Computed values

HSE06 hybrid DFT predicts that the W-vacancy pair (W<sub>In</sub>–V<sub>In</sub>) in IGZO (P2/m) (an ordered alloy) has a total magnetization for charge state q = +2 of 2 μ_B, a total magnetization for charge state q = +1 of 1 μ_B, a total magnetization for charge state q = 0 of 0 μ_B and a total magnetization for charge state q = -1 of 1 μ_B.
r2SCAN with HSE06 band edges predicts that interstitial S (S<sub>i</sub>) in lithium orthothioborate (Pnma) has an unpaired electron number in the q = +2 state of 0.00, an unpaired electron number in the q = +1 state of 1, an unpaired electron number in the q = 0 state of 0.00 and an unpaired electron number in the q = -2 state of 0.00.
HSE06 hybrid DFT predicts that C on O's site next to Zr on Ga's site in beta-Ga2O3 (C2/m) (remark: C_O–Zr_Ga(+5) has rearranged away from the named sites; C_O–Zr_Ga(+5) may not be converged; C_O(+5) may not be converged) has an E<sub>b</sub> (Fermi level at the host's own trapped hole's level, isolated defects minus complex) of -1.99 eV.
r2SCAN with HSE06 band edges gives S on the F site (S<sub>F</sub>) in CaCuSF (P4/nmm) (in the growth that favours it most) (remark: further charges may be stable) a formation energy at the VBM for charge state 0 of 3.89 eV and a formation energy at the VBM for charge state -1 of 4.03 eV.
r2SCAN+rVV10 predicts that BiUSe<sub>4</sub> (C2/m) has a d<sub>NN</sub>(U–Se) of 2.72 Å and a d<sub>NN</sub>(Bi–Se) of 2.92 Å.
r2SCAN with HSE06 band edges predicts that interstitial O (O<sub>i</sub>) in La<sub>4</sub>Al<sub>2</sub>O<sub>9</sub> (P2<sub>1</sub>/c) (in the growth that favours it most) (remark: further charges may be stable) has a formation energy with the Fermi level at midgap of 0.90 eV.
r2SCAN meta-GGA gives the Ba<sub>4</sub>CaMg(100) surface (P4/mmm) (terminated by Ca (out of Ba<sub>2</sub>Ca) over Ba<sub>2</sub>Mg) a work function φ of 2.81 eV.
r2SCAN with HSE06 band edges gives a missing S atom (V<sub>S</sub>) in LiAg<sub>2</sub>PS<sub>4</sub> (I-42m) (in the growth that favours it most) a formation energy with the Fermi level at midgap of 1.39 eV.
HSE06 hybrid DFT predicts that a (122)-oriented surface of C6H4AgN5 (P-1) (outermost layer AgCN5H3, subsurface C5H, from the bulk band edges) has an electron affinity of 2.59 eV.
r2SCAN meta-GGA predicts that the DyCuPb(10-12) surface (P6<sub>3</sub>mc) (terminated by Cu over Pb and, on the other side, terminated by Pb over Dy<sub>2</sub>Cu) has a surface energy averaged over both terminations of 1.13 J m⁻² and a mean direction-averaged surface stress (tensile positive) of 1.1 N/m.
r2SCAN meta-GGA gives a self-localized hole in copper selenophosphate (I-42m) (remark: no self-trapped carrier was found) a self-trapping energy E<sub>ST</sub> of 0.00 eV.
HSE06 hybrid DFT predicts that a random alloy of Y0.75La1.25O3 (Ia-3) has a calculated electronic band gap of 5.04 eV.
r2SCAN meta-GGA predicts that Sn on In's site next to a vacancy of In in CuAu-I ordered InGaAs2 (P-4m2) (an ordered alloy) (remark: Sn_In–v_In can rearrange into a lower defect) has an E<sub>rel</sub> (lowest found at r = 5.87 Å, q = -2, zero at the nearest pair) of 0.21 eV and an E<sub>rel</sub> (lowest found at r = 5.92 Å, q = -2, zero at the nearest pair) of 0.20 eV.
r2SCAN with HSE06 band edges predicts that a S dopant on a F site (S<sub>F</sub>) in MgAu<sub>2</sub>F<sub>8</sub> (P2<sub>1</sub>/c) (site 4e at 0.43 0.7 0.28) has a zero-phonon energy for hole capture at a centre of charge -1 of 3.58 eV, a Franck–Condon relaxation energy on hole trapping by the -1 charge state of 0.86 eV, an average phonon energy ⟨ħω⟩ for hole trapping at a defect of charge -1 of 32 meV, a S (Huang–Rhys, lower bound) for h⁺ capture at q = -1 of 26.7, a classical NMP hole-capture barrier (initial charge state -1) of 2.15 eV and a PL peak position for radiative hole capture by the -1 charge state of 2.72 eV.
r2SCAN with HSE06 band edges predicts that a N dopant on an O site (N<sub>O</sub>) in Lu<sub>2</sub>WO<sub>6</sub> (P2<sub>1</sub>2<sub>1</sub>2<sub>1</sub>) (site 4a at 0.18 0.64 0.82, in the growth that favours it most) (remark: further charges may be stable) has a formation energy with the Fermi level at midgap of 2.20 eV.
r2SCAN with HSE06 band edges predicts that a Pd dopant on an Al site (Pd<sub>Al</sub>) in wurtzite aluminum nitride (P6<sub>3</sub>mc) has a zero-phonon energy for hole capture at a centre of charge -1 of 2.80 eV, a Franck–Condon relaxation energy on hole trapping by the -1 charge state of 0.51 eV, an average phonon energy ⟨ħω⟩ for hole trapping at a defect of charge -1 of 77 meV, a S (Huang–Rhys, lower bound) for h⁺ capture at q = -1 of 6.6, a classical NMP hole-capture barrier (initial charge state -1) of 2.60 eV and a PL peak position for radiative hole capture by the -1 charge state of 2.30 eV.
r2SCAN+rVV10 with HSE06 band edges predicts that an In dopant on a Cd site (In<sub>Cd</sub>) in ordered CdSe<sub>0.25</sub>S<sub>0.75</sub> (Pmn2<sub>1</sub>) (site 4b at 0.24 0.66 0.98, in the growth that favours it most) has a formation energy with the Fermi level at midgap of -0.51 eV.
r2SCAN meta-GGA gives the AgCu<sub>2</sub>O<sub>2</sub>(SO<sub>4</sub>)<sub>2</sub>(001) surface (C2/m) (terminated by half a layer of AgO<sub>2</sub> over S) a surface formation energy of 0.28 J m⁻².
HSE06 hybrid DFT gives the BaCaCr<sub>2</sub>O<sub>8</sub>(10-10) surface (P-3m1) (terminated by O (out of CrO<sub>2</sub>) over CrO (out of CrO<sub>2</sub>) and 2 O, from the bulk band edges) an electron affinity of 5.29 eV.
HSE06 hybrid DFT gives P on the Ga site (P<sub>Ga</sub>) in ordered Ga<sub>0.75</sub>Al<sub>0.25</sub>P (I-42m) (site 2a at 0 0 0) a (+1/+2) double donor level above the valence band of 1.15 eV, a (+1/+2) double donor level below the conduction band of 1.14 eV, a (0/+1) donor level above the valence band of 1.32 eV, a (0/+1) donor level below the conduction band of 0.97 eV, a (-1/0) acceptor level above the valence band of 2.12 eV and a (-1/0) acceptor level below the conduction band of 0.16 eV.
r2SCAN with HSE06 band edges predicts that a La dopant on a Sr site (La<sub>Sr</sub>) in SrMgB<sub>2</sub>O<sub>5</sub> (P2<sub>1</sub>/c) has a (-1/+1) transition level above the valence band of 5.38 eV and a (-1/+1) transition level below the conduction band of 1.25 eV.
r2SCAN meta-GGA predicts that diffusion of O-site N via O vacancies in tetragonal tin monoxide (P4/nmm) (1- charge state) (remark: In r2SCAN, at the highest saddle, a mostly filled level lies 0.15 eV above the host's conduction edge, so with that method's gap the defect may not hold this charge there) has an energy barrier for migration within the (0 0 1) plane of 1.82 eV, a highest saddle-point energy for solute jumps of 1.82 eV and an upper limit of the migration energy for three-dimensional diffusion of 3.54 eV.
r2SCAN with HSE06 band edges predicts that O on the F site (O<sub>F</sub>) in Sc(TeO<sub>3</sub>)F (Pnna) (remark: further charges may be stable) has a zero-phonon line for electron capture in charge state 0 of 3.46 eV, a d<sub>FC</sub> (electron capture, initial charge state 0) of 1.33 eV, a ⟨ħω⟩ (e⁻ capture, initial q = 0) of 55 meV, a Huang–Rhys factor S (lower bound, electron capture, q = 0) of 24.4, a classical nonradiative multiphonon (NMP) barrier for electron capture in charge state 0 of 0.84 eV and an emission peak energy for radiative electron capture in charge state 0 of 2.12 eV.
r2SCAN meta-GGA predicts that the Heusler Ni<sub>2</sub>MnSb(110) surface (terminated by Ni<sub>2</sub>MnSb over Ni<sub>2</sub>MnSb) has a surface formation energy of 1.03 J m⁻².